Ag2CoLa4 (C2/m, No. 12), pressure: 6 GPa by HSE06 -> density of states within about 0.2 eV of the Fermi level 0.683 states/eV per atom
HfIn2Rh4Si (P4/mmm, No. 123), -2% (001) biaxial strain by r2SCAN+SOC -> density of states within about 0.2 eV of the Fermi level 0.400 states/eV per atom, mean in-plane stress, positive in tension -4.354 GPa
alpha-titanium(III) chloride, lattice fixed to that of CrCl3 by rev-vdW-DF2 -> density of states within about 0.2 eV of the Fermi level 0.677 states/eV per atom, spin polarisation near the Fermi level 99.87 %, largest spin moment on one atom 0.833 μB
IrMoO6Ru (P3m1, No. 156), -1.2% (0001) biaxial strain by LDA -> density of states within about 0.2 eV of the Fermi level 0.404 states/eV per atom, spin polarisation near the Fermi level -27.00 %, largest spin moment on one atom 1.462 μB
Al2TiW5 (P-4m2, No. 115) by PBEsol -> density of states within about 0.2 eV of the Fermi level 0.462 states/eV per atom, shear modulus (Hill average) 130.5 GPa, Young's modulus (Hill average) 331.7 GPa, elastic constant C11 488.6 GPa, elastic constant C12 117.9 GPa, elastic constant C13 127.5 GPa
Pt2CuAl (P2/m), +2% uniaxial strain along [001], other dimensions held by AM05 -> density of states within about 0.2 eV of the Fermi level 0.489 states/eV per atom, mean Fermi velocity 5.067 10⁵ m/s
La3LuIn4 (P4/mmm) by HSE06 -> density of states within about 0.2 eV of the Fermi level 0.336 states/eV per atom
Mn3Co4 (I4/mmm) by PBEsol -> density of states within about 0.2 eV of the Fermi level 1.178 states/eV per atom, spin polarisation near the Fermi level 29.53 %, largest spin moment on one atom 2.731 μB
IrCoAl2 (P4/mmm) by r2SCAN+SOC -> density of states within about 0.2 eV of the Fermi level 0.209 states/eV per atom, largest spin moment on one atom 0.621 μB, largest orbital moment on one atom, in size 0.019 μB
B2 PdTi, pressure: 2.5 GPa by SCAN -> density of states within about 0.2 eV of the Fermi level 1.343 states/eV per atom, mean Fermi velocity 3.869 10⁵ m/s
CdFe2Ti (P4/mmm, No. 123) by PBEsol (remark: doubtful) -> density of states within about 0.2 eV of the Fermi level 0.820 states/eV per atom, mean Fermi velocity 1.962 10⁵ m/s, spin polarisation near the Fermi level -56.51 %, shear modulus (Hill average) 64.92 GPa, Young's modulus (Hill average) 167.2 GPa, elastic constant C11 178.9 GPa
Al2CuTi2 (R3m, No. 160), uniaxial [0001] strain of +2% by PBEsol -> density of states within about 0.2 eV of the Fermi level 0.867 states/eV per atom, energy relative to the unstrained cell 3.957 meV/atom, uniaxial stress, positive in tension 3.917 GPa
Y3IrZn2 (P4/mmm) by LDA -> density of states within about 0.2 eV of the Fermi level 0.729 states/eV per atom
Y2Mn2Ga2Ge (C2/m) by BEEF-vdW -> density of states within about 0.2 eV of the Fermi level 0.702 states/eV per atom
LiHf2Cl6 (P-31m), at 1.5 GPa by revTPSS -> density of states within about 0.2 eV of the Fermi level 0.761 states/eV per atom
Co2IrRhZr4 (Amm2, No. 38) by r2SCAN -> density of states within about 0.2 eV of the Fermi level 0.465 states/eV per atom